DFT results

crystal, symmetry, system, theory, elastic-constant Debye temperature TD [K], experimental value
AlB2-type zirconium diboride, -, -, DFT-PBEsol, 944.9, Debye temperature 585 K
ScInGaN3, P3m1, -, DFT-PBE, 592.1, -
L12 Pd3Pt, Pm-3m, -, DFT-PBEsol, 280.8, -
NiAs-type PtSn, P63/mmc, at 4 GPa, DFT-PBEsol, 238.4, -
Hg2Na, P6/mmm, -, DFT-PBEsol, 134.4, -
RuTaTiW, F-43m, fixed TaWMoRu cell, DFT-PBEsol, 326.4, -
AsBrCa2, R-3m, -, DFT-PBEsol, 267.5, -
CaPbS2, P4/mmm, -, DFT-PBE, 283.3, -
wurtzite InN, P63mc, -1.5% biaxial strain in the (0001) plane, DFT-PBEsol, 371.2, unstrained InN (P63mc): Debye temperature 660 K (298 K)
CuIr, P4/mmm, -, DFT-PBEsol, 318.1, -
BeS2Zn, P3m1, -, DFT-PBEsol, 466.4, -
C2HfMo, P-3m1, -, DFT-PBEsol, 559.4, -
α-titanium, -, -, DFT-r2SCAN, 436.4, "Debye temperature 426 K (hcp, 0 K, calorimetric)"
indium(I) iodide, Cmcm, -, DFT-PBEsol, 141.9, -
niobium phosphide, P-6m2, -, DFT (LDA), 568.6, -
indium, Cmce, -, PET-OMAD-S (machine-learned potential), 154.5, "In (tetragonal, I4/mmm): Debye temperature 109 K"